NiCu (C2/m), (100) surface, 4.0 Å film
functional: vdW-DF-C09
density of states N(E) averaged over approximately E_F ± 0.2 eV: 1.148 states/eV per atom
spin polarisation in the vicinity of the Fermi level: -54.50 %
largest local magnetic moment (spin contribution): 0.363 Bohr magnetons

In2Ga2P3As (Cm)
functional: PET-OMat-S (machine-learned potential)
volume: 24.2 Å^3/atom

ilmenite-type ZnTiO3 (R-3), (0001)-oriented surface, film 13.8 angstroms in thickness
functional: DFT (PBEsol)
surface energy σ: 0.62 J/m^2

In3AlGa2N6 (P31m)
functional: PET-OMat-S (machine-learned potential)
K_0: 139 GPa

Nb1 Se2 (P6_3/mmc), neutral Se vacancy (site 2 of 2), 36-site supercell
functional: PBE+D3(BJ)
average outward movement of the atoms coordinating the defect site: 0.250 Å
largest host-atom relaxation distance: 0.522 Å

Cu1 F1 P1 Sn1 (P4/mmm), neutral Cu vacancy, 32-site supercell
functional: r2SCAN meta-GGA
density of states N(E) averaged over approximately E_F ± 0.4 eV: 0.155 states/eV per atom

pyrargyrite Ag3SbS3, Sn at the Sb position, sublattice concentration 1/6
functional: HSE06+D3(BJ)
remark: doubtful
total spin moment m_s of the cell: 0.999 Bohr magnetons

Mo1 W4 (R-3m), (0001)-oriented surface, film 13.7 angstroms in thickness
functional: DFT (PBE)
remark: doubtful: it includes the strain energy of another functional's geometry
surface energy σ: 3.59 J/m^2